{"formula": "clean Ge(100)-p(2×2) surface with asymmetric dimers", "case": "O atom (bonded to H and C, and to Ge of the surface) of intact adsorbed EtOH, at a coverage of 0.78/nm²", "xc": "PBEsol ΔSCF on r2SCAN+rVV10 geometries", "remark": "not checked against measurements", "core-level O 1s binding-energy shift (relative to O bonded to H and C in gaseous EtOH) [eV]": -0.07}
{"formula": "H_i near the SiO2/Si0.75Ge0.25(001) interface, Si0.75Ge0.25 strained to Si", "case": "host a-SiO2, depth from interface 2: 1.9 Å, bonded neighbors: 1 O at q = +1, 1 Si at q = -1", "xc": "r²SCAN", "remark": "one site in one model; a metastable level in HSE06; a lower state of another sort isn't counted; the H stays a proton, with its electrons on the stack's own atoms; its depth differs with its charge; the same calculation in HSE06 missed its lab check", "(0/-1) charge transition level above the VBM of Si0.75Ge0.25 [eV]": 0.14}
{"formula": "graphite(0001) surface", "case": "one impact of a neutral 48 eV Ar atom, normal incidence, impact parameters 0.70 and 0.72 Å to two top-layer C atoms, slab at 0 K, depth measured from the topmost host atom, positive inward", "xc": "r2SCAN molecular dynamics", "remark": "one trajectory, not a mean", "projectile dNN (t = 34.9 fs) [angstrom]": 2.21, "projectile dNN (t = 70.6 fs) [angstrom]": 1.77, "projectile dNN (t = 102.9 fs) [angstrom]": 2.56, "projectile dNN (t = 113.1 fs) [angstrom]": 3.10, "projectile dNN (t = 122.9 fs) [angstrom]": 3.53, "projectile dNN (t = 141.9 fs) [angstrom]": 3.83}
{"formula": "decomposition step of surface-bound cyclic C(CC)CHCHCHCHCH to cyclic C(CC)CCHCHCHCH plus adsorbed H on Mo(111)", "xc": "rev-vdW-DF2", "remark": "this method missed its lab check", "Ea from the adsorbed reactant [eV]": 0.70}
{"formula": "cleavage of adsorbed SiI2N(C(CH3)(NCH3))(CH3) into surface-bound N,N'-dimethylacetamidinate and SiI2 on the nickel-terminated (100) face of delta-Ni2Si (axes chosen so that b < a < c)", "case": "Me-amd: N,N'-dimethylacetamidinate", "xc": "optB88-vdW//rev-vdW-DF2", "remark": "not checked against measurements; a bond is so stretched that an adsorbate may be little more than its pieces", "reaction energy E_rxn, non-interacting separate adsorbates [eV]": -0.43}
{"formula": "gas-phase dissociation ScH(NHMe)2⁻ → Sc(NHMe)2⁻ + H", "xc": "ωB97M-V//ωB97X-D3(BJ)", "remark": "not checked against measurements", "0 K dissociation energy [eV]": 2.75}
{"formula": "aqueous equilibrium [TeO(OH)5]⁻ + C6H8O7 ⇌ [Te(C6H5O7)(OH)4]⁻ + 2 H2O", "case": "ligand, in any protonation state: citrate", "xc": "r2SCAN-D4/SMD//B3LYP-D4 with no outer waters", "remark": "not checked against measurements, and ωB97M-V/SMD's mean absolute error on binding constants is 8.1 log units", "log_10 K (25 °C)": 7.9}
{"formula": "YPd2Si", "sg": "Pnma, No. 62", "case": "crystal structure from r²SCAN, lattice constants ordered c < b < a", "xc": "LAK + Boltzmann transport with a constant relaxation time", "remark": "the same calculation in r2SCAN missed its lab check on Hall coefficients for a constant mean free path; so anisotropic that a polycrystal's value can lie far from the mean", "ordinary Hall effect (OHE) coefficient in a weak a-axis magnetic field at 295 K (negative for electrons) [×10⁻¹⁰ m³/C]": -11.0, "ordinary RH (B ∥ b, B → 0, 295 K) [×10⁻¹⁰ m³/C]": 5.21, "normal Hall coefficient at 295 K in a weak magnetic field parallel to c (negative for n-type conduction) [×10⁻¹⁰ m³/C]": -5.48, "ordinary RH at 295 K (low-field limit, directional average, negative if electron-like) [×10⁻¹⁰ m³/C]": -3.77}
{"formula": "gas-phase dissociation MnCp(NH2) → Mn(NH2) + Cp", "xc": "PBE0-D3(BJ)//ωB97X-D3(BJ)", "remark": "not checked against measurements; a ground state's spin is unsure", "BDE at 0 K [eV]": 3.31}
{"formula": "reaction Cu(iPr-amd)* → Cu(CH3CH(CH3)NC(CH3)NC(CH3)CH3)* + H* on Cu(111)", "case": "iPr-amd: N,N'-diisopropylacetamidinate", "xc": "rev-vdW-DF2", "C-H separation at the saddle point for the dissociating bond [angstrom]": 1.62, "modulus of the imaginary harmonic frequency of the transition structure on a rigid slab [cm-1]": 864, "transition-state net Bader charge of the adsorbate [e]": 0.00, "change in forward activation energy on including zero-point energy [eV]": -0.21}
{"formula": "third intermediate in the aqueous cleavage of the Si-O bond of SiF-O at a corner of the cage Si4O6, whose other corners bear H (a cluster model of SiO2) by acid hydrolysis with H3O⁺", "case": "3 further explicit waters, etchant at 1 mol/L, associative path; at this point: adduct", "xc": "B3LYP-D4/C-PCM", "length of the Si–O bond to the leaving group [angstrom]": 1.922}
{"formula": "MgIn", "sg": "P4/mmm, No. 123", "case": "structure optimized with r2SCAN", "xc": "GGA-PBEsol", "mean Fermi velocity vF [×10⁵ m/s]": 14.6}